Computed values

transition-state theory on optB88-vdW//r2SCAN+rVV10 gives the reaction O-H* + LaCp3 → O-La(C5H5)2* + CpH (LaCp3 = tris(cyclopentadienyl)lanthanum) at a full inhibitor layer of butanethiol (bound by BuSH + OH* → C4H9S* + H2O; 3.3 per nm²) on amorphous HfO2 with 6.7×10¹⁴ OH/cm² (1.19 nm² periodic slab, gas held at 10 Pa) (remark: not checked against measurements; one patch of a glass that a learned potential made; the inhibitors move aside, over an unknown barrier; with estimated vibrations) an Arrhenius activation energy of the reaction from the adsorbed state at 250 °C of 1.70 eV, a log10 of the rate constant from the adsorbed state in s⁻¹ at 250 °C of -3.3, a base-10 logarithm of the reverse rate coefficient in s⁻¹ at 250 °C of 9.1 and a log10 of the reaction probability per surface collision at 250 °C of -9.3. transition-state theory on optB88-vdW//r2SCAN+rVV10 predicts that the reaction MoO2(acac)2 → C10H13MoO6* + H* (by C-H scission; MoO2(acac)2 = bis(acetylacetonato)dioxomolybdenum) at a full inhibitor layer of acetylacetone (enol) (bound by Hacac → C5H7O2* + ½ H2; 2.7 per nm²), less one molecule per cell, on clean W(110) surface (1.48 nm² periodic slab, gas held at 10 Pa) (remark: not checked against measurements; with estimated vibrations) has an Arrhenius activation energy of the reaction from the adsorbed state at 250 °C of 0.48 eV, a log10 of the rate constant from the adsorbed state in s⁻¹ at 250 °C of 8.5, a base-10 logarithm of the reverse rate coefficient in s⁻¹ at 250 °C of 8.3 and a log10 of the reaction probability per surface collision at 250 °C of 0.0. transition-state theory on ωB97M-V//r2SCAN+rVV10 gives the reaction [C6H6O3P]* + Ru(tmm)(CO)3 → [C6H6O3P]Ru(tmm)(CO)2* + CO (Ru(tmm)(CO)3 = tricarbonyl(trimethylenemethane)ruthenium) at a full inhibitor layer of phenylphosphonic acid (bound by PhPO3H2 + OH* → PC6H6O3* + H2O; 3.4 per nm²), less one molecule per cell, on amorphous SiO2 with 4.1×10¹⁴ OH/cm² (1.45 nm² periodic slab, gas held at 10 Pa) (remark: not checked against measurements; an unconfirmed saddle; one patch of a glass that a learned potential made; the slab has a lower form; with estimated vibrations) an Arrhenius activation energy of the reaction from the adsorbed state at 250 °C of 1.66 eV, a log10 of the rate constant from the adsorbed state in s⁻¹ at 250 °C of -2.8, a base-10 logarithm of the reverse rate coefficient in s⁻¹ at 250 °C of 6.6 and a log10 of the reaction probability per surface collision at 250 °C of -13.0. transition-state theory on rev-vdW-DF2//r2SCAN+rVV10 gives the reaction [C4H9S]* + GaCl3 → Cl* + [C4H9S]GaCl2 at a full inhibitor layer of butanethiol (bound by BuSH → C4H9S* + ½ H2; 5.6 per nm²), less one molecule per cell, on pristine TiN(100) (1.78 nm² periodic slab, gas held at 10 Pa) (remark: not checked against measurements; from a constrained structure, not a true saddle; the reference layer relaxed to a lower form; the top may be a constrained point on the way into the layer; with estimated vibrations) an Arrhenius activation energy of the reaction from the adsorbed state at 250 °C of 0.62 eV, a log10 of the rate constant from the adsorbed state in s⁻¹ at 250 °C of 6.1 and a log10 of the reaction probability per surface collision at 250 °C of -7.2. transition-state theory on r2SCAN+rVV10 gives the reaction [C4H9S]* + HfCp2Me2 → Me* + [C4H9S]Hf(C5H5)2Me (HfCp2Me2 = bis(cyclopentadienyl)dimethylhafnium) at a full inhibitor layer of butanethiol (bound by BuSH → C4H9S* + ½ H2; 6.1 per nm²), less one molecule per cell, on clean Cu(111) surface (1.48 nm² periodic slab, gas held at 10 Pa) (remark: not checked against measurements; a structure isn't fully relaxed; from a constrained structure, not a true saddle; with estimated vibrations) an Arrhenius activation energy of the reaction from the adsorbed state at 250 °C of 3.73 eV, a log₁₀ of the Arrhenius prefactor for the surface reaction starting from the adsorbed state, in s⁻¹, at 250 °C of 12.0, a log10 of the rate constant from the adsorbed state in s⁻¹ at 250 °C of -23.9 and a log10 of the reaction probability per surface collision at 250 °C of -36.7. transition-state theory on r2SCAN+rVV10 gives the reaction Hf(NMe2)4 → C8H23HfN4* + H* (by C-H scission; Hf(NMe2)4 = tetrakis(dimethylamido)hafnium) at a full inhibitor layer of 1-octanethiol (bound by OctSH → C8H17S* + ½ H2; 5.7 per nm²), less one molecule per cell, on clean Ru(0001) surface (1.57 nm² periodic slab, gas held at 10 Pa) (remark: not checked against measurements; from a constrained structure, not a true saddle; the reference layer relaxed to a lower form; with estimated vibrations) an Arrhenius activation energy of the reaction from the adsorbed state at 250 °C of 2.80 eV, a log₁₀ of the Arrhenius prefactor for the surface reaction starting from the adsorbed state, in s⁻¹, at 250 °C of 8.6, a log10 of the rate constant from the adsorbed state in s⁻¹ at 250 °C of -18.3 and a log10 of the reaction probability per surface collision at 250 °C of -32.6. transition-state theory on optB88-vdW//r2SCAN+rVV10 gives the reaction [C8H17O3P]H* + Hf(NMe2)4 → [C8H17O3P]Hf(NMe2)3* + HNMe2 (Hf(NMe2)4 = tetrakis(dimethylamido)hafnium) at a full inhibitor layer of octylphosphonic acid (bound by OctPO3H2 + NH2* → PC8H18O3* + NH3; 4.3 per nm²) on amorphous Si3N4 with 4.3×10¹⁴ cm⁻² NH2 and 4.3×10¹⁴ cm⁻² NH (1.16 nm² periodic slab, gas held at 10 Pa) (remark: not checked against measurements; from a constrained structure, not a true saddle; its edge-sharing tetrahedra may be unusually reactive; one patch of a glass that a learned potential made; the slab has a lower form; with estimated vibrations) an Arrhenius activation energy of the reaction from the adsorbed state at 250 °C of 4.33 eV, a log10 of the rate constant from the adsorbed state in s⁻¹ at 250 °C of -33.2 and a log10 of the reaction probability per surface collision at 250 °C of -45.1. transition-state theory on optB88-vdW//r2SCAN+rVV10 gives the reaction O-H* + Ru(tmm)(CO)3 → O-Ru(CO)3(tmm·H)* (Ru(tmm)(CO)3 = tricarbonyl(trimethylenemethane)ruthenium) at a full inhibitor layer of butylphosphonic acid (bound by BuPO3H2 → PC4H10O3* + H*; 2.8 per nm²) on native cobalt oxide, modelled as wurtzite CoO(0001) with 5.7 bridging OH/nm² (1.40 nm² periodic slab, gas held at 10 Pa) (remark: not checked against measurements; a higher saddle may lie on the way; a surface atom is drawn up, over an unknown barrier; an unconfirmed saddle; other bonds change too; the true top may be higher; this method nearly closes the oxide's gap; with estimated vibrations) an Arrhenius activation energy of the reaction from the adsorbed state at 250 °C of 0.68 eV, a log10 of the rate constant from the adsorbed state in s⁻¹ at 250 °C of 6.4 and a log10 of the site-normalized forward reaction rate in s⁻¹ at 250 °C, treating the reaction as irreversible of 0.2.